With r2SCAN meta-GGA, we obtain for Ag2GaAlO4 in P-3m1 a mean Bader atomic volume of silver of 17.1 Å³, a mean Bader atomic volume of gallium of 6.8 Å³, a mean Bader atomic volume of aluminum of 3.3 Å³ and a mean Bader atomic volume of oxygen of 11.9 Å³.
With r2SCAN meta-GGA, we obtain for ScZrFe2 in P4/mmm a mean Bader atomic volume of scandium of 11.8 Å³, a mean Bader atomic volume of zirconium of 14.9 Å³ and a mean Bader atomic volume of iron of 20.8 Å³.
With r2SCAN meta-GGA, we obtain for K2Mg[B6O7(OH)6]2·4H2O in P-1 a mean Bader atomic volume of potassium of 21.0 Å³, a mean Bader atomic volume of magnesium of 4.7 Å³, a mean Bader atomic volume of hydrogen of 1.7 Å³, a mean Bader atomic volume of boron of 1.4 Å³ and a mean Bader atomic volume of oxygen of 16.2 Å³.
With r2SCAN meta-GGA, we obtain for Li2MgIn in Fm-3m a mean Bader atomic volume of lithium of 3.7 Å³, a mean Bader atomic volume of magnesium of 13.3 Å³ and a mean Bader atomic volume of indium of 53.6 Å³.
Calculations on Ca3Ni6PtC2 in R-3m with r2SCAN meta-GGA yield a mean Bader atomic volume of calcium of 12.5 Å³, a mean Bader atomic volume of nickel of 13.5 Å³, a mean Bader atomic volume of platinum of 24.8 Å³ and a mean Bader atomic volume of carbon of 8.7 Å³.
With r2SCAN meta-GGA, we obtain for Li4Pa3PuSe8 in R-3m a mean Bader atomic volume of lithium of 4.0 Å³, a mean Bader atomic volume of protactinium of 22.3 Å³, a mean Bader atomic volume of plutonium of 21.7 Å³ and a mean Bader atomic volume of selenium of 34.0 Å³.
Calculations on ZrTa3Co2 in Fmm2 with r2SCAN meta-GGA yield a mean Bader atomic volume of zirconium of 13.9 Å³, a mean Bader atomic volume of tantalum of 17.2 Å³ and a mean Bader atomic volume of cobalt of 14.9 Å³.
Calculations on La2CuSb4 in P-4m2 with r²SCAN+rVV10 yield a mean Bader atomic volume of lanthanum of 22.8 Å³, a mean Bader atomic volume of copper of 15.5 Å³ and a mean Bader atomic volume of antimony of 33.0 Å³.
Calculations on La4CoRu3Si4 in P-4m2 with r2SCAN meta-GGA yield a mean Bader atomic volume of lanthanum of 26.0 Å³, a mean Bader atomic volume of cobalt of 14.0 Å³, a mean Bader atomic volume of ruthenium of 18.6 Å³ and a mean Bader atomic volume of silicon of 20.1 Å³.
With r2SCAN meta-GGA, we obtain for NaPaGeO5 in C2/c a mean Bader atomic volume of sodium of 9.7 Å³, a mean Bader atomic volume of protactinium of 15.7 Å³, a mean Bader atomic volume of germanium of 8.1 Å³ and a mean Bader atomic volume of oxygen of 17.5 Å³.
With r²SCAN+rVV10, we obtain for C14H10HgN6S2 in C2/c a mean Bader atomic volume of mercury of 24.6 Å³, a mean Bader atomic volume of carbon of 10.3 Å³, a mean Bader atomic volume of nitrogen of 16.7 Å³, a mean Bader atomic volume of hydrogen of 6.2 Å³ and a mean Bader atomic volume of sulfur of 29.7 Å³.
With r2SCAN meta-GGA, we obtain for CaRu6P4 in P-6m2 a mean Bader atomic volume of calcium of 11.5 Å³, a mean Bader atomic volume of ruthenium of 14.5 Å³ and a mean Bader atomic volume of phosphorus of 13.6 Å³.
With r2SCAN meta-GGA, we obtain for TiNbPt14 in P4/mmm a mean Bader atomic volume of titanium of 8.6 Å³, a mean Bader atomic volume of niobium of 11.1 Å³ and a mean Bader atomic volume of platinum of 16.1 Å³.
Calculations on PrPt4In in F-43m with r2SCAN meta-GGA yield a mean Bader atomic volume of praseodymium of 17.9 Å³, a mean Bader atomic volume of platinum of 19.2 Å³ and a mean Bader atomic volume of indium of 18.2 Å³.
With r2SCAN meta-GGA, we obtain for Mn4NiIrAl2 in P-4m2 a mean Bader atomic volume of manganese of 12.4 Å³, a mean Bader atomic volume of nickel of 16.4 Å³, a mean Bader atomic volume of iridium of 25.7 Å³ and a mean Bader atomic volume of aluminum of 7.6 Å³.
Calculations on K3Bi3NpS8 in R-3m with r²SCAN+rVV10 yield a mean Bader atomic volume of potassium of 21.5 Å³, a mean Bader atomic volume of bismuth of 22.1 Å³, a mean Bader atomic volume of neptunium of 19.1 Å³ and a mean Bader atomic volume of sulfur of 32.9 Å³.